Calculated properties

Crystal	Space group	Method	Result
GaIn3LiP3STe	Imm2	HSE06	calculated smallest direct gap 1.24 eV
Cs2ZrTe3	P21/c	r²SCAN	calculated smallest direct gap 0.63 eV
O12Sc6W	R-3	HSE06	calculated smallest direct gap 4.83 eV; calculated SOC-corrected band gap 4.61 eV
NiO5Sr2Ti	P4/mmm	HSE06	calculated smallest direct gap 3.41 eV; calculated SOC-corrected band gap 3.37 eV
Br2O3Si2	R3	HSE06	calculated smallest direct gap 6.15 eV; calculated SOC-corrected band gap 5.97 eV
Mg(BF4)2	P-3m1	HSE06	calculated smallest direct gap 10.82 eV
Tl2In3Ga3Te14	I-4	HSE06	calculated smallest direct gap 1.54 eV
Ge4K10S14Se3Zn4	I-4m2	HSE06	calculated smallest direct gap 2.89 eV; ρ 2.77 g cm⁻³; energy relative to the most stable decomposition products 13 meV atom⁻¹
GaGeLiP2S2Zn	P-421m	HSE06	calculated smallest direct gap 1.85 eV; ρ 3.55 g cm⁻³; energy relative to the most stable decomposition products 52 meV atom⁻¹
Ag2Te4TiZn	I-42m	HSE06	calculated smallest direct gap 1.41 eV
F3FrMg	Pm-3m	HSE06	calculated smallest direct gap 7.89 eV; ρ 6.47 g cm⁻³; energy relative to the most stable decomposition products 112 meV atom⁻¹
SnF3	R-3	HSE06	calculated smallest direct gap 4.73 eV; calculated SOC-corrected band gap 4.44 eV